Simulation summary

Calculations on the reaction SiH2Cl2(g) → SiHCl2* + H* (dissociative adsorption) at two neighbouring top atoms (bare Si and bare Si) on otherwise H-covered Si(111) (1.15 nm² cell) with rev-vdW-DF2//r2SCAN+rVV10 (remark: not checked against measurements) yield an adsorption energy before reaction (negative if bound) of -0.35 eV and a reaction energy (from the separated reactants to the product) of -2.58 eV.
With rev-vdW-DF2, we obtain for Mo(CH2CCH2)Cp(CO)2 adsorbed on Mo(321) a net Bader charge on the adsorbate of -3.20 e, a work function change on adsorption (one adsorbate per 1.67 nm²) of -0.54 eV and a highest harmonic wavenumber of the adsorbate of 3161 cm-1.
Calculations on the reaction [C6H6N]* + Ru(tmm)(CO)3 → [C6H6N]Ru(tmm)(CO)2* + CO (Ru(tmm)(CO)3 = tricarbonyl(trimethylenemethane)ruthenium) at a full inhibitor layer of aniline (bound by aniline → C6H6N* + H*; 1.4 per nm²) on dried amorphous SiO2 surface exposing strained Si sites (free OH density 1.4 nm⁻²) (10 Pa gas pressure, 1.45 nm² cell) with transition-state theory on rev-vdW-DF2//r2SCAN+rVV10 (remark: not checked against measurements; an unconfirmed saddle; one patch of a glass that a learned potential made; the slab has a lower form; with estimated vibrations) yield a log10 of the rate constant of the reaction from the adsorbed state in s⁻¹ (250 °C) of -5.2.
With transition-state theory on ωB97M-V//r2SCAN+rVV10, we obtain for tetrakis(dimethylamido)hafnium adsorbed on a full inhibitor layer of hexanethiol (bound by HexSH + OH* → C6H13S* + H2O; 4.2 per nm²) on amorphous HfO2 surface with an OH density of 6.7 nm⁻² (1.19 nm² periodic slab model) (remark: not checked against measurements; one patch of a glass that a learned potential made; with estimated vibrations) a Arrhenius activation energy of molecular desorption (250 °C) of 0.76 eV, a log10 of the rate constant of molecular desorption in s⁻¹ (150 °C) of 10.0, a log10 of the rate constant of molecular desorption in s⁻¹ (250 °C) of 11.8 and a log10 of the rate constant of molecular desorption in s⁻¹ (350 °C) of 12.9.